Calculations on the reaction Ru(acac)2* + H2 → RuH(acac)* + Hacac on amorphous TiO2 with 4.1 OH per nm², carrying the product of O-H* + Ru(acac)3 → O-Ru(acac)2* + Hacac (surface cell area 1.46 nm², p = 10 Pa) with transition-state theory on rev-vdW-DF2//r2SCAN+rVV10 (remark: not checked against measurements; one patch of a glass that a learned potential made; the precursor's own reaction is doubtful; the saddle covers only part of the step) yield a log10 of the net turnover frequency in s⁻¹ at 150 °C, neglecting competing reactions of -14.4, a log10 of the net turnover frequency in s⁻¹ at 250 °C, neglecting competing reactions of -11.0, a log10 of the net turnover frequency in s⁻¹ at 350 °C, neglecting competing reactions of -8.7 and a log10 of the net turnover frequency in s⁻¹ at 450 °C, neglecting competing reactions of -7.0. With transition-state theory on r2SCAN+rVV10, we obtain for the reaction O-[C10H23Si]* + MoCl5 → O-MoCl4* + [C10H23Si]Cl at a full inhibitor layer of (dimethylamino)dimethyl(octyl)silane (bound by SiMe2(nOct)(NMe2) + H* → SiC10H23* + C2H7N; 2.8 per nm²), less one molecule per cell, on amorphous SiO2 with 4.1 OH per nm² (1.45 nm² cell, gas at 10 Pa) (remark: not checked against measurements; one patch of a glass that a learned potential made; the reference layer relaxed to a lower form; the slab has a lower form; with estimated vibrations) a log10 of the net turnover frequency in s⁻¹ at 250 °C, neglecting competing reactions of -23.4, a log10 of the net turnover frequency in s⁻¹ at 400 °C, neglecting competing reactions of -18.7 and a log10 of the net turnover frequency in s⁻¹ at 550 °C, neglecting competing reactions of -15.6. With transition-state theory on rev-vdW-DF2//r2SCAN+rVV10, we obtain for the reaction MoCl5 → MoCl4* + Cl* on bare Cu(110) surface (surface cell area 1.08 nm², p = 10 Pa) (remark: this method missed its lab check on sticking probabilities; the saddle may be that of another motion) a log10 of the net turnover frequency in s⁻¹ at 150 °C, neglecting competing reactions of 4.2, a log10 of the net turnover frequency in s⁻¹ at 250 °C, neglecting competing reactions of 4.1, a log10 of the net turnover frequency in s⁻¹ at 350 °C, neglecting competing reactions of 4.1 and a log10 of the net turnover frequency in s⁻¹ at 450 °C, neglecting competing reactions of 3.9. Calculations on the reaction O-H* + HfCl4 → O-HfCl3* + HCl at a full inhibitor layer of butyl(dimethylamino)dimethylsilane (bound by SiMe2(nBu)(NMe2) + H* → SiC6H15* + C2H7N; 2.5 per nm²) on amorphous HfO2 with 6.7 OH/nm² (surface cell area 1.19 nm², p = 10 Pa) with transition-state theory on ωB97M-V//r2SCAN+rVV10 (remark: not checked against measurements; from a constrained structure, not a true saddle; one patch of a glass that a learned potential made; other bonds change too; the separated products may be too high; the top may be a constrained point on the way into the layer; with estimated vibrations) yield a log10 of the net turnover frequency in s⁻¹ at 150 °C, neglecting competing reactions of -11.6, a log10 of the net turnover frequency in s⁻¹ at 250 °C, neglecting competing reactions of -9.7 and a log10 of the net turnover frequency in s⁻¹ at 350 °C, neglecting competing reactions of -8.4. With transition-state theory on r2SCAN+rVV10, we obtain for the reaction [C5H14NSi]* + Ru(EtCp)2 → EtCp* + [C5H14NSi]Ru(EtCp)* (Ru(EtCp)2 = bis(ethylcyclopentadienyl)ruthenium) at a full inhibitor layer of (dimethylamino)trimethylsilane (bound by SiMe3(NMe2) → SiC5H14N* + ½ H2; 2.0 per nm²) on bare Rh(111) surface (surface cell area 0.99 nm², p = 10 Pa) (remark: not checked against measurements; crowded by its periodic images; from a constrained structure, not a true saddle; r2SCAN+rVV10's magnetism here may be an artefact; the final products' energy is unknown; with estimated vibrations) a log10 of the net turnover frequency in s⁻¹ at 150 °C, neglecting competing reactions of -61.1, a log10 of the net turnover frequency in s⁻¹ at 250 °C, neglecting competing reactions of -49.7 and a log10 of the net turnover frequency in s⁻¹ at 350 °C, neglecting competing reactions of -41.9. Calculations on the reaction Ru(tmm)(CO)3 → C7H5O3Ru* + H* (by C-H scission, and then H2O leaves to the gas; Ru(tmm)(CO)3 = tricarbonyl(trimethylenemethane)ruthenium) at a full inhibitor layer of aniline (bound by aniline + OH* → C6H6N* + H2O; 3.6 per nm²) on wurtzite CoO(0001) with 5.7 bridging OH per nm² (a model of cobalt's native oxide) (1.40 nm² cell, gas at 10 Pa) with transition-state theory on HSE06-D3(BJ)//r2SCAN+rVV10 (remark: not checked against measurements; an upper limit; assumes that the by-product leaves freely; from a constrained structure, not a true saddle; other bonds change too; the final products' energy is unknown; the product isn't quite the equation's; with estimated vibrations) yield a log10 of the net turnover frequency in s⁻¹ at 150 °C, neglecting competing reactions of -17.6, a log10 of the net turnover frequency in s⁻¹ at 250 °C, neglecting competing reactions of -14.4 and a log10 of the net turnover frequency in s⁻¹ at 350 °C, neglecting competing reactions of -12.2. With transition-state theory on optB88-vdW//r2SCAN+rVV10, we obtain for the reaction MoO2Cl2 → MoO2Cl2* (between the inhibitors) at a full inhibitor layer of p-toluidine (bound by toluidine → C7H8N* + ½ H2; 5.6 per nm²), less one molecule per cell, on bare TiN(100) (1.78 nm² cell, gas at 10 Pa) (remark: not checked against measurements; from a constrained structure, not a true saddle; the top may be a constrained point on the way into the layer; with estimated vibrations) a log10 of the net turnover frequency in s⁻¹ at 250 °C, neglecting competing reactions of -11.3, a log10 of the net turnover frequency in s⁻¹ at 400 °C, neglecting competing reactions of -9.2 and a log10 of the net turnover frequency in s⁻¹ at 550 °C, neglecting competing reactions of -7.8. With transition-state theory on HSE06-D3(BJ)//r2SCAN+rVV10, we obtain for the reaction C2H5O* + H2O → EtOH + OH* at a full inhibitor layer of ethanol (bound by EtOH + OH* → C2H5O* + H2O; 4.5 per nm²) on hydroxylated monoclinic ZrO2(-111) facet bearing 4.5 bridging OH groups per square nanometer (surface cell area 1.33 nm², p = 10 Pa) (remark: r2SCAN+rVV10 missed its lab check on layers' densities and losses; a lower path may exist; other bonds change too) a log10 of the net turnover frequency in s⁻¹ at 150 °C, neglecting competing reactions of 0.7, a log10 of the net turnover frequency in s⁻¹ at 250 °C, neglecting competing reactions of 2.4, a log10 of the net turnover frequency in s⁻¹ at 350 °C, neglecting competing reactions of 2.8 and a log10 of the net turnover frequency in s⁻¹ at 450 °C, neglecting competing reactions of 2.8. Calculations on the reaction C8H18O3P* + H2 → OctPO3H2 + H* at a full inhibitor layer of octylphosphonic acid (bound by OctPO3H2 + NH2* → PC8H18O3* + NH3; 4.3 per nm²) on a-Si3N4 with 4.3 NH2/nm² and 4.3 NH/nm² (surface cell area 1.16 nm², p = 10 Pa) with transition-state theory on ωB97M-V//r2SCAN+rVV10 (remark: r2SCAN+rVV10 missed its lab check on layers' densities and losses; its edge-sharing tetrahedra may be unusually reactive; one patch of a glass that a learned potential made; the slab has a lower form) yield a log10 of the net turnover frequency in s⁻¹ at 150 °C, neglecting competing reactions of -30.6, a log10 of the net turnover frequency in s⁻¹ at 250 °C, neglecting competing reactions of -23.8, a log10 of the net turnover frequency in s⁻¹ at 350 °C, neglecting competing reactions of -19.5 and a log10 of the net turnover frequency in s⁻¹ at 450 °C, neglecting competing reactions of -16.3. Calculations on the reaction [C4H9S]* + Al(iBu)3 → iBu* + [C4H9S]Al(iBu)2 (Al(iBu)3 = triisobutylaluminium) at a full inhibitor layer of butanethiol (bound by BuSH → C4H9S* + ½ H2; 6.1 per nm²), less one molecule per cell, on bare W(110) surface (surface cell area 1.48 nm², p = 10 Pa) with transition-state theory on r2SCAN+rVV10 (remark: not checked against measurements; from a constrained structure, not a true saddle; the final products' energy is unknown; the reference layer relaxed to a lower form; with estimated vibrations) yield a log10 of the net turnover frequency in s⁻¹ at 150 °C, neglecting competing reactions of -45.9, a log10 of the net turnover frequency in s⁻¹ at 250 °C, neglecting competing reactions of -37.8 and a log10 of the net turnover frequency in s⁻¹ at 350 °C, neglecting competing reactions of -32.3. Calculations on the reaction Ru(tmm)(CO)3 → C7H5O3Ru* + H* (by C-H scission; Ru(tmm)(CO)3 = tricarbonyl(trimethylenemethane)ruthenium) at a full inhibitor layer of acetic acid (bound by AcOH → C2H3O* + O* + ½ H2; 3.9 per nm²), less one molecule per cell, on bare Mo(110) surface (surface cell area 1.54 nm², p = 10 Pa) with transition-state theory on r2SCAN+rVV10 (remark: not checked against measurements; assumes that the H is carried off; no path to this product was searched; with estimated vibrations) yield a log10 of the net turnover frequency in s⁻¹ at 150 °C, neglecting competing reactions of -3.6, a log10 of the net turnover frequency in s⁻¹ at 250 °C, neglecting competing reactions of -3.5 and a log10 of the net turnover frequency in s⁻¹ at 350 °C, neglecting competing reactions of -3.4. With transition-state theory on rev-vdW-DF2//r2SCAN+rVV10, we obtain for the reaction Ru(PhEt)(Et-chd) → Ru(PhEt)* + Et-chd (Ru(PhEt)(Et-chd) = (1-ethyl-1,4-cyclohexadiene)(ethylbenzene)ruthenium) on amorphous InGaZnO4 with 6.9 OH/nm² (surface cell area 1.16 nm², p = 10 Pa) (remark: this method missed its lab check on sticking probabilities; a lower path may exist; crowded by its periodic images; one patch of a glass that a learned potential made; the saddle may be that of another motion; the slab has a lower form; with estimated vibrations) a log10 of the net turnover frequency in s⁻¹ at 150 °C, neglecting competing reactions of -8.6, a log10 of the net turnover frequency in s⁻¹ at 250 °C, neglecting competing reactions of -7.2, a log10 of the net turnover frequency in s⁻¹ at 350 °C, neglecting competing reactions of -6.2 and a log10 of the net turnover frequency in s⁻¹ at 450 °C, neglecting competing reactions of -5.5. Calculations on the reaction Ru(tmm)(CO)3 → C7H5O3Ru* + H* (by C-H scission; Ru(tmm)(CO)3 = tricarbonyl(trimethylenemethane)ruthenium) at a full inhibitor layer of (3-aminopropyl)triethoxysilane (bound by APTES → SiC9H22NO3* + ½ H2; 1.3 per nm²) on bare Ru(0001) surface (surface cell area 1.57 nm², p = 10 Pa) with transition-state theory on rev-vdW-DF2//r2SCAN+rVV10 (remark: not checked against measurements; assumes that the H is carried off; with estimated vibrations) yield a log10 of the net turnover frequency in s⁻¹ at 150 °C, neglecting competing reactions of -1.5, a log10 of the net turnover frequency in s⁻¹ at 250 °C, neglecting competing reactions of -1.5 and a log10 of the net turnover frequency in s⁻¹ at 350 °C, neglecting competing reactions of -1.4. Calculations on the reaction Ge-H* + MoO2Cl2 → Ge-MoO2Cl* + HCl on H-capped germanium (100)-(2×1) surface, one H on each atom of the dimers (surface cell area 1.28 nm², p = 10 Pa) with transition-state theory on HSE06-D3(BJ)//r2SCAN+rVV10 (remark: r2SCAN+rVV10 missed its lab check on sticking probabilities; with estimated vibrations) yield a log10 of the net turnover frequency in s⁻¹ at 150 °C, neglecting competing reactions of -4.7, a log10 of the net turnover frequency in s⁻¹ at 250 °C, neglecting competing reactions of -3.8, a log10 of the net turnover frequency in s⁻¹ at 350 °C, neglecting competing reactions of -3.1 and a log10 of the net turnover frequency in s⁻¹ at 450 °C, neglecting competing reactions of -2.6. With transition-state theory on ωB97M-V//r2SCAN+rVV10, we obtain for the reaction O-[C3H9Si]* + InCp → O-In* + [C3H9Si]C5H5 (InCp = (cyclopentadienyl)indium) at a full inhibitor layer of (dimethylamino)trimethylsilane (bound by SiMe3(NMe2) + H* → SiC3H9* + C2H7N; 2.7 per nm²) on amorphous Al2O3 with 7.2 OH/nm² (surface cell area 1.11 nm², p = 10 Pa) (remark: not checked against measurements; an unconfirmed saddle; one patch of a glass that a learned potential made; the slab has a lower form; with estimated vibrations) a log10 of the net turnover frequency in s⁻¹ at 150 °C, neglecting competing reactions of -21.3, a log10 of the net turnover frequency in s⁻¹ at 250 °C, neglecting competing reactions of -17.1 and a log10 of the net turnover frequency in s⁻¹ at 350 °C, neglecting competing reactions of -14.3. Calculations on the reaction Si-H* + MoOCl4 → Si-MoOCl3* + HCl on Si(100)(2×1) saturated with one NH2/H pair per dimer (all NH2 on one side of the row) (surface cell area 1.18 nm², p = 10 Pa) with transition-state theory on r2SCAN+rVV10 (remark: this method missed its lab check on sticking probabilities; an electron probably moves on adsorption; with estimated vibrations) yield a log10 of the net turnover frequency in s⁻¹ at 150 °C, neglecting competing reactions of 0.1, a log10 of the net turnover frequency in s⁻¹ at 250 °C, neglecting competing reactions of 2.2, a log10 of the net turnover frequency in s⁻¹ at 350 °C, neglecting competing reactions of 2.1 and a log10 of the net turnover frequency in s⁻¹ at 450 °C, neglecting competing reactions of 1.6.